First-principles data

Crystal, Symmetry, Functional, Result, expt.
orthorhombic ScGaO3, "Pna21, no. 33", r2SCAN+rVV10, density 4.81 g/cm³; energy above competing phases 25 meV/atom; cohesive energy 6.17 eV/atom, -
GdAl22O34, P-1, DFT-r2SCAN, density 3.53 g/cm³; energy above competing phases 62 meV/atom; cohesive energy 6.40 eV/atom, -
orthorhombic YAuAl, "Pnma, no. 62", DFT-r2SCAN, density 8.35 g/cm³; energy above competing phases -60 meV/atom; cohesive energy 4.60 eV/atom; states at Fermi level 0.51 per eV per atom, -
orthorhombic Ag2GeTeS2, "Cmc21, no. 36", DFT-r2SCAN, density 5.26 g/cm³; cohesive energy 3.18 eV/atom, -
corundum-type V2O3, "R-3c, no. 167", DFT-r2SCAN, density 5.02 g/cm³; energy above competing phases -38 meV/atom; cohesive energy 6.23 eV/atom, "density = 4.87 g/cm³ (corundum, given as specific gravity), cohesive energy = 6.21 eV per atom (heats of formation)"
orthorhombic VNi2P3, "Pmc21, no. 26", DFT-r2SCAN, density 5.94 g/cm³; energy above competing phases 42 meV/atom; cohesive energy 4.61 eV/atom; states at Fermi level 0.44 per eV per atom, -
cubic Na3LaO3, "Pm-3m, no. 221", DFT-r2SCAN, density 3.70 g/cm³; energy above competing phases 28 meV/atom; cohesive energy 4.45 eV/atom, -
Ba2La4CuPtO10, Cmmm, r2SCAN+U, density 7.42 g/cm³; energy above competing phases 0 meV/atom, -
orthorhombic Sr3Ni4Cu2P6, "Immm, no. 71", DFT-r2SCAN, density 5.41 g/cm³; energy above competing phases 45 meV/atom; cohesive energy 4.25 eV/atom; states at Fermi level 0.50 per eV per atom, -
orthorhombic Sr2CdSbP, "Cmc21, no. 36", r2SCAN+rVV10, density 4.88 g/cm³; energy above competing phases 3 meV/atom; cohesive energy 3.37 eV/atom, -
orthorhombic perovskite LaGaO3, -, DFT-r2SCAN, density 7.18 g/cm³; energy above competing phases -15 meV/atom; cohesive energy 6.00 eV/atom, "density = 7.208 g/cm³ (perovskite, from unit-cell volume)"
orthorhombic Rh2SnSb, "Pmc21, no. 26", DFT-r2SCAN, density 9.97 g/cm³; energy above competing phases -22 meV/atom; cohesive energy 4.70 eV/atom; states at Fermi level 0.17 per eV per atom, -
Mg2ZnO3, P-3m1, DFT-r2SCAN, density 4.75 g/cm³; energy above competing phases 34 meV/atom; cohesive energy 4.73 eV/atom, -
tetragonal Zr2Ni2Pd, "P4/mbm, no. 127", DFT-r2SCAN, density 8.49 g/cm³; energy above competing phases -4 meV/atom; cohesive energy 5.52 eV/atom; states at Fermi level 0.63 per eV per atom, -
tetragonal CuGaGeTe4, "I-4, no. 82", r2SCAN+rVV10, density 5.87 g/cm³; energy above competing phases -6 meV/atom; cohesive energy 3.24 eV/atom, -
tetragonal Ta4MoAs4, "I4/m, no. 87", DFT-r2SCAN, density 11.32 g/cm³; energy above competing phases -12 meV/atom; cohesive energy 6.01 eV/atom; states at Fermi level 0.30 per eV per atom, -